DFT (r2SCAN) gives La<sub>3</sub>ZnIn [Cmcm] a Zn magnetic moment of -0.04 μB. DFT (r2SCAN) gives FeNi [C2/m] a mean atoms-in-molecules (AIM) basin volume for Fe of 10.9 Å^3 and a mean atoms-in-molecules (AIM) basin volume for Ni of 11.6 Å^3.